[r²SCAN] Ni at the (10-12)[1-210] symmetric tilt grain boundary in hcp Ru, 1.46 solute atoms per nm² (remark: this method missed its lab check): ΔE_seg of the lowest-energy segregation site vs. the most stable bulk Ru site (negative = favourable) = -0.56 eV